Calculated properties

Q: What does SevenNet-0 (machine-learned potential) give for Cu5AgSe (P4/mmm)?
A: The formation energy per atom is 0.07 eV atom⁻¹.

Task: estimate the DFT-PBEsol result for La2Pd2ZnCd (P-3m1).
Answer: density of states within about 0.4 eV of the Fermi energy 0.725 states/eV per atom

Task: estimate the DFT-r2SCAN result for Ba2PbS3 (P-3m1) (on the lattice of Ba2CaS3).
Answer: bulk modulus B 58 GPa

Q: What does MACE-MPA-0 (machine-learned potential) give for Y2CoPd3 (R-3m)?
A: The elastic constant C44 is 36.19 GPa, the isotropic Poisson ratio (VRH) is 0.326, the polycrystalline longitudinal elastic wave velocity vl is 4.487 km/s, the transverse sound velocity vt of the polycrystalline aggregate is 2.281 km/s and the Debye temperature ΘD from the average sound velocity is 287.6 K.